DFT results

rSCAN run on AuNbTiMn in #99 finished: density of electronic states g(E) within roughly 0.2 eV on either side of the Fermi level = 0.700 states/eV per atom, mean Fermi velocity ⟨vF⟩ = 3.582 10⁵ m/s, spin polarisation in the vicinity of the Fermi level = -30.32 %, maximum spin magnetic moment on a single atom = 3.569 μ_B
SCAN run on AgNiTi2 in #225 finished: density of electronic states g(E) within roughly 0.2 eV on either side of the Fermi level = 1.594 states/eV per atom, mean Fermi velocity ⟨vF⟩ = 2.368 10⁵ m/s
HSE06 hybrid DFT run on ZnSn2N in #12 finished: density of electronic states g(E) within roughly 0.2 eV on either side of the Fermi level = 0.244 states/eV per atom, mean Fermi velocity ⟨vF⟩ = 9.875 10⁵ m/s
TM run on Ni5V in #123 finished: density of electronic states g(E) within roughly 0.2 eV on either side of the Fermi level = 1.264 states/eV per atom, spin polarisation in the vicinity of the Fermi level = -46.06 %, maximum spin magnetic moment on a single atom = 0.717 μ_B
r2SCAN meta-GGA run on tetragonal Cu3AsS4 finished: density of electronic states g(E) within roughly 0.2 eV on either side of the Fermi level = 0.075 states/eV per atom
SCAN+rVV10 run on SnZrSe2Te2 in #156 finished: density of electronic states g(E) within roughly 0.2 eV on either side of the Fermi level = 0.182 states/eV per atom
vdW-DF run on Ta3Cu2Al3 in P3m1 finished: density of electronic states g(E) within roughly 0.2 eV on either side of the Fermi level = 0.436 states/eV per atom
r2SCAN meta-GGA run on RuO2 (ruthenium oxide) in #136, +2.25% shear, axes [100] and [001] finished: density of electronic states g(E) within roughly 0.2 eV on either side of the Fermi level = 0.506 states/eV per atom, intraband plasma frequency ωp (isotropic average) = 3.408 eV, orientation-averaged ρλ product = 13.92 10⁻¹⁶ Ω m², E_strained − E_unstrained = 2.009 meV/atom, σ_shear = 2.755 GPa [experimental value: unstrained RuO2 (P42/mnm): plasma energy 5.22 eV (Drude term of Drude-Lorentz fit, bulk)]